Computed values

Within r2SCAN+rVV10, the reaction Ge-Se + CH3OH → Ge-OCH3 + H-Se of one molecule with one Ge-Se bond in vitreous GeSe (mean over 3 typical bonds) (remark: barely checked against measurements; a learned potential made the glass; probably about 0.2 eV too low, to judge by coupled cluster on molecules; many such bonds gave no path; at some sites a higher saddle may lie on the way) is found to have an activation energy E$_a$ from the lowest-energy pre-reaction state at the bond of 2.20 eV.

The reaction O-H* + GeBr4 → O-GeBr3* + HBr (first ligand exchange) on hydroxylated α-phase Al$_2$O$_3$(0001) at 15.3 bridging OH per nm² (1.37 nm² cell) was studied in RPBE//r2SCAN+rVV10 (remark: r2SCAN+rVV10 missed its lab check on barriers; a lower path may exist; the saddle covers only part of the step), where its E(TS) − E(adsorbed reactants) equals 1.41 eV, its E$_{TS}$ relative to the separated reactants equals 1.63 eV and its overall kinetic barrier (largest E$_{later}$ − E$_{earlier}$ over all pairs of states, counting desorption) equals 1.63 eV.

The etch step (*N)2(*NH)SiH + HF(g) → (*N)2SiHF···*NH2 (HF adding across the Si-N back bond (to *NH)) on β-Si$_3$N$_4$(0001) slab capped with 6.0 NH$_2$/nm² and 6.0 NH/nm² (1.50 nm² cell) was studied in rev-vdW-DF2//r2SCAN+rVV10 (remark: r2SCAN+rVV10 missed its lab check on barriers; a higher saddle may lie on the way), where its E(TS) − E(adsorbed reactants) equals 1.12 eV.

Within r2SCAN+rVV10, the reaction O-H* + Co(EtCp)2 → O-Co(EtCp)* + EtCpH (first ligand exchange) on α-cristobalite SiO$_2$(101) with 4.9 Q3 silanols (single Si-OH) per nm² (1.63 nm² cell) (remark: this method missed its lab check on barriers; a spin crossing wasn't calculated) is found to have a surface reaction barrier from the adsorbed reactant, E$_{act}$ of 1.27 eV, a transition state energy with respect to the isolated reactants of 0.37 eV and a reverse reaction barrier relative to the adsorbed product state of 0.59 eV.

Within rev-vdW-DF2//r2SCAN+rVV10, the reaction NH2* + H2O2 → OOH* + NH3 (surface group's replacement) on GaN(10$\bar{1}$0) passivated with one NH$_2$ group per top-layer Ga and one H atom per top-layer N (0.99 nm² cell) (remark: not checked against measurements) is found to have an E(TS) − E(adsorbed reactants) of 0.80 eV, an E$_{TS}$ relative to the separated reactants of -0.02 eV and a barrier for the reverse step from an intermediate of 0.29 eV.

The reaction F* + H* → HF(g) (recombinative desorption) at the two atoms of one dimer (Ge-F and Sn-H) on otherwise clean Ge(001)-2×1 (2.56 nm² cell) was studied in RPBE//r2SCAN+rVV10 (remark: r2SCAN+rVV10 missed its lab check on barriers), where its activation barrier equals 1.49 eV and its reverse reaction barrier relative to the adsorbed product state equals 0.82 eV.

Within RPBE//r2SCAN+rVV10, the reaction Si-H* + GaMe3 → Si-Me* + GaHMe2 (ligand's swap with surface hydrogen) on H:Si(100)-2×1 with both atoms of every dimer singly terminated (1.18 nm² cell) (remark: not checked against measurements) is found to have an E(TS) − E(adsorbed reactants) of 1.44 eV, an E$_{TS}$ relative to the separated reactants of 1.70 eV, a reverse barrier height measured from the adsorbed product state of 1.12 eV and an overall kinetic barrier (largest E$_{later}$ − E$_{earlier}$ over all pairs of states, counting desorption) of 1.70 eV.

The etch step SF4(g) → F (on 2 In) + SF3 (on 1 O) (SF4 breaking its S-F bond) on In$_2$O$_3$(111) (bixbyite, Ia-3, clean surface) (1.78 nm² cell) was studied in r2SCAN+rVV10 (remark: not checked against measurements; no saddle was found; the barrier from the intact adsorbed state is unknown), where its activation energy relative to the start of the reaction path equals 0.00 eV.

The reaction H(g) + CH3* → CH4(g) (abstraction by a radical) at a surface C atom on otherwise H-covered diamond(110) (a neighbouring C bears H, 1.07 nm² cell) was studied in ωB97M-V//r2SCAN+rVV10 (remark: r2SCAN+rVV10 missed its lab check on barriers), where its surface reaction barrier from the adsorbed reactant, E$_{act}$ equals 1.13 eV, its transition state energy with respect to the isolated reactants equals 1.17 eV, its reverse reaction barrier relative to the adsorbed product state equals 3.02 eV and its overall kinetic barrier for reaction and desorption (largest cumulative climb between any state and a later one) equals 1.17 eV.

Within rev-vdW-DF2//r2SCAN+rVV10, the reaction NMe2* + H* → HNMe2 (ligand's removal by adsorbed hydrogen; following HNMe2 → NMe2* + H*) on clean Cu(111) (0.88 nm² cell) (remark: not checked against measurements) is found to have an activation energy from the start of the reaction path of 0.86 eV and a reverse reaction barrier relative to the adsorbed product state of 1.60 eV.

Within r2SCAN+rVV10, the reaction H2(g) + Cl* → H* + HCl(g) (exchange with a surface group; the molecule's H atom bonds to the surface group's Cl atom, and the rest of the molecule stays on the surface) at a surface Al atom on otherwise bare AlN(11$\bar{2}$0) surface (a neighbouring N bears H, 1.07 nm² cell) (remark: not checked against measurements; no saddle was found) is found to have an E(TS) − E(adsorbed reactants) of 2.23 eV.

Within HSE06-D3(BJ)//r2SCAN+rVV10, the reaction Ge-H* + GaMe3 → Ge-GaMe2* + CH4 (ligand exchange on a hydrogen-ended surface) on H-saturated Ge(100)-(2×1) dimer surface, one H per dimer atom (1.28 nm² cell) (remark: not checked against measurements) is found to have a surface reaction barrier from the adsorbed reactant, E$_{act}$ of 0.93 eV, a transition state energy with respect to the isolated reactants of 0.29 eV, a reverse reaction barrier relative to the adsorbed product state of 1.72 eV and an overall kinetic barrier for reaction and desorption (largest cumulative climb between any state and a later one) of 0.93 eV.

Within RPBE//r2SCAN+rVV10, the ligand transfer F* + AlCl(CH3)2 → CH3* + AlFCl(CH3), which hands CH3 to a top Zr atom (originally bonded to 5 F and 3 O; already with 2 CH3 in place of as many F) on fluorine-terminated m-ZrO$_2$($\bar{1}$11) with a F surface density of 18.0 nm⁻² (1.33 nm² cell) (remark: r2SCAN+rVV10 missed its lab check on barriers; a higher saddle may lie on the way; a surface atom is also pulled from its site; the barrier may be largely the molecule's release from another site; the starting surface has a lower form; the surface is metastable, as it has a lower form) is found to have a forward activation barrier starting from the adsorbed reactant of 0.68 eV, a TS energy relative to separated reactants of 0.71 eV, an activation energy of the reverse reaction, measured from the adsorbed products of 1.35 eV and an overall barrier height with desorption, max(E$_j$ − E$_i$) for state j after state i of 0.71 eV.

Within rev-vdW-DF2//r2SCAN+rVV10, the ligand transfer F* + SiCl2(CH3)2 → Cl* + SiFCl(CH3)2, which hands Cl to a top Zr atom (originally bonded to 6 F) on amorphous form of ZrF$_4$ (1.39 nm² cell) (remark: r2SCAN+rVV10 missed its lab check on barriers; one site of one small amorphous model) is found to have a forward activation barrier starting from the adsorbed reactant of 0.65 eV, a TS energy relative to separated reactants of 0.23 eV, an activation energy of the reverse reaction, measured from the adsorbed products of 0.86 eV and an overall barrier height with desorption, max(E$_j$ − E$_i$) for state j after state i of 0.65 eV.

Within RPBE//r2SCAN+rVV10, the ligand transfer F* + SiHCl(CH3)2 → Cl* + SiHF(CH3)2, which hands Cl to a top Hf atom (originally bonded to 6 F) on amorphous form of HfOF$_2$ (1.39 nm² cell) (remark: r2SCAN+rVV10 missed its lab check on barriers; a higher saddle may lie on the way; one site of one small amorphous model; the barrier may be largely the molecule's release from another site) is found to have a forward activation barrier starting from the adsorbed reactant of 0.49 eV, a TS energy relative to separated reactants of 0.89 eV and an activation energy of the reverse reaction, measured from the adsorbed products of 0.71 eV.

Within HSE06-D3(BJ)//r2SCAN+rVV10, the etch step *InCl + Cl2(g) → *InCl-Cl + Cl (on 1 P), where Cl is shared with In (Cl2 splitting its Cl-Cl bond; once the site has reacted with 1 Cl2) on bare InP(110) (1.47 nm² cell) (remark: not checked against measurements; a barrierless path may exist; a higher saddle may lie on the way; a lower path may exist; the saddle covers only a later part of the step) is found to have an activation energy from the initial state of 0.70 eV and a TS energy relative to separated reactants of -2.30 eV.

Within r2SCAN+rVV10, the etch step F2(g) → F (on a further Si) + F (on the site's neighbour Ge and a further Ge), with the surface's Ge-Ge parted (the first reaction of F2 near the Si-Ge back bond of (*Ge)2(*GeF)SiF) on Si0.5Ge0.5(100)-(2×1), with one F on each dimer atom (at a site with one Si that starts bonded to F at 1.59, Ge at 2.38, Ge at 2.39 and Ge at 2.46 Å, 1.22 nm² cell) (remark: this method missed its lab check on barriers; another bond may react more easily; one random arrangement of the alloy) is found to have an E(TS) − E(adsorbed reactants) of 0.05 eV, a barrier height relative to the separated reactants of -0.20 eV, a reverse activation energy of 5.18 eV and an effective barrier (largest energy rise from an earlier to a later state along the pathway) of 0.05 eV.

The reaction Cl* + H* → HCl(g) (recombinative desorption) at two bonded surface atoms (Ga-Cl and As-H) on otherwise clean 2×2 reconstruction of the GaAs(111)A face (1.66 nm² cell) was studied in rev-vdW-DF2//r2SCAN+rVV10 (remark: r2SCAN+rVV10 missed its lab check on barriers), where its activation barrier equals 0.95 eV and its reverse reaction barrier relative to the adsorbed product state equals 0.32 eV.

The reaction N-H* + SiH(NMe2)3 → N-SiH(NMe2)2* + HNMe2 (first ligand exchange) on TiN(111) surface with every next-layer N site occupied by NH (0.93 nm² cell) was studied in RPBE//r2SCAN+rVV10 (remark: r2SCAN+rVV10 missed its lab check on barriers), where its surface reaction barrier from the adsorbed reactant, E$_{act}$ equals 2.66 eV, its transition state energy with respect to the isolated reactants equals 3.07 eV, its reverse reaction barrier relative to the adsorbed product state equals 2.18 eV and its overall kinetic barrier for reaction and desorption (largest cumulative climb between any state and a later one) equals 3.07 eV.

Within RPBE//r2SCAN+rVV10, the reaction O-H* + AlMe2(OiPr) → O-AlMe(OiPr)* + CH4 (first ligand exchange) on hydroxylated anatase TiO$_2$(001) (4.7 terminal OH nm⁻²) (1.28 nm² cell) (remark: r2SCAN+rVV10 missed its lab check on barriers; a barrierless path may exist) is found to have a surface reaction barrier from the adsorbed reactant, E$_{act}$ of 0.78 eV, a transition state energy with respect to the isolated reactants of 0.79 eV and a reverse reaction barrier relative to the adsorbed product state of 1.90 eV.

The reaction Ti(NMe2)4 → Ti(NMe2)3* + NMe2* (dissociative adsorption) on W(110) with an ordered (2×1) O adlayer in triply coordinated sites at θ = 1/2 (1.13 nm² cell) was studied in rev-vdW-DF2//r2SCAN+rVV10 (remark: r2SCAN+rVV10 missed its lab check on barriers), where its surface reaction barrier from the adsorbed reactant, E$_{act}$ equals 0.12 eV, its transition state energy with respect to the isolated reactants equals -1.34 eV, its reverse activation energy equals 0.83 eV and its overall reaction barrier, maximum energy rise from any state to a subsequent state equals 0.12 eV.

The etch step (*As)2(*AsH)InBr → the surface without it + InBr(g) (InBr leaving; once the site has reacted with 1 HBr) on bare (110) facet of InAs (1.57 nm² cell) was studied in RPBE//r2SCAN+rVV10 (remark: not checked against measurements; the saddle covers only part of the step), where its activation barrier equals 1.68 eV and its overall barrier height with desorption, max(E$_j$ − E$_i$) for state j after state i equals 1.68 eV.

Within r2SCAN+rVV10, the reaction Si-O + H2S → Si-SH + H-O of one molecule with one Si-O bond in borophosphosilicate glass (Si$_{28}$B$_6$P$_4$O$_{75}$, B:P:Si = 3:2:14) (at the bond with the lowest transition state found) (remark: barely checked against measurements; the glass is a bond-switching model; probably about 0.2 eV too low, to judge by coupled cluster on molecules) is found to have an activation energy E$_a$ from the lowest-energy pre-reaction state at the bond of 1.20 eV.

Within RPBE//r2SCAN+rVV10, the ligand transfer F* + B(OCH3)3 → OCH3* + BF(OCH3)2, which hands OCH3 to a top Zn atom (originally bonded to 4 F and 1 O) on fluorinated (10$\bar{1}$0)-oriented wurtzite ZnO, fluorine areal density 11.9×10¹⁴ cm⁻² (1.34 nm² cell) (remark: r2SCAN+rVV10 missed its lab check on barriers; a higher saddle may lie on the way; a lower path may exist; the surface is metastable, as it has a lower form) is found to have a forward activation barrier starting from the adsorbed reactant of 0.75 eV and an overall barrier height with desorption, max(E$_j$ − E$_i$) for state j after state i of 1.38 eV.